Calculated properties

Task: estimate the HSE result for monoclinic BaAs$_{2}$O$_{6}$ in C2/c (uniaxially strained by -0.75% along [001]).
Answer: average volume per atom 14 Å^3/atom

Task: estimate the SevenNet-l3i5 (machine-learned potential) result for tetragonal Sr$_{2}$ScO$_{3}$F in P4/nmm.
Answer: C$_{44}$ 31.22 GPa, VRH Poisson's ratio 0.307, polycrystalline longitudinal sound velocity 5.814 km s⁻¹, shear sound speed (polycrystalline) 3.071 km s⁻¹ and elastic-constant Debye temperature T$_{D}$ 409.4 K

Task: estimate the rev-vdW-DF2 result for Hf2ZrS4Se2 in P-3m1.
Answer: average volume per atom 23 Å^3/atom

Q: What does r2SCAN+D3(BJ)-ATM give for C9H5F3MoO3 in P1 (at 2 GPa) (remark: doubtful)?
A: The conduction-band effective mass is 8.83 m_0.

Q: What does PBE0 give for MgZnGa2Al2O8 in Imm2 (-1.5% biaxial strain in the (001) plane)?
A: The strong-absorption onset (α = 10 μm⁻¹) is 6.996 eV, the reflectance at 589 nm is 6.936 %, the 589 nm refractive index is 1.715, the 589 nm extinction coefficient is 0.000, the 193 nm refractive index is 1.989 and the 193 nm extinction coefficient is 0.063.

Task: estimate the optB88-vdW result for A15 V$_{3}$Ni (+1.2% (001) biaxial strain).
Answer: electronic DOS in a window of about ±0.2 eV centered on the Fermi energy 1.529 states/eV per atom

Q: What does rev-vdW-DF2 give for TaRh2Al in P4/mmm?
A: The theoretical E$_{gap}$ is 0.0 eV.

Task: estimate the MACE-MPA-0 (machine-learned potential) result for tetragonal Ba$_{4}$WSnO$_{8}$ in P4/mmm.
Answer: average volume per atom 17 Å^3/atom

Task: estimate the BEEF-vdW result for orthorhombic NbV$_{5}$ in Cmmm.
Answer: electronic DOS in a window of about ±0.2 eV centered on the Fermi energy 1.788 states/eV per atom

Q: What does GGA-PBEsol give for YZr4Mn5 in P4/mmm?
A: The total magnetic moment per atom is 0.5 μB per atom.

Q: What does r²SCAN give for tetragonal Sr$_{2}$TiNbO$_{6}$ in I4/m?
A: The E$_{f}$ is -3.3 eV/atom.

Q: What does HSE12s give for WMo5N3 in P3m1?
A: The average volume per atom is 12 Å^3/atom.

Q: What does GGA-PBEsol give for FeIr2Zn in P4/mmm (remark: not the ground state)?
A: The incompressibility is 246 GPa.

Task: estimate the GGA-PBEsol result for trigonal Ti$_{3}$Ru$_{4}$Ni$_{2}$Al$_{3}$ in P$\bar{3}$m1.
Answer: E$_{f}$ -0.7 eV/atom

Q: What does LDA give for tetragonal CdSn$_{3}$O$_{4}$ in I4mm (under an applied pressure of 4 GPa)?
A: The average volume per atom is 15 Å^3/atom.

Task: estimate the PBEsol+DMFT result for tetragonal SrCrFeP$_{2}$ in I$\bar{4}$m2.
Answer: largest persistent d-electron local moment in the paramagnet 1.480 μB, max. d-shell μ$_{inst}$ 2.433 μB and effective mass enhancement 2.747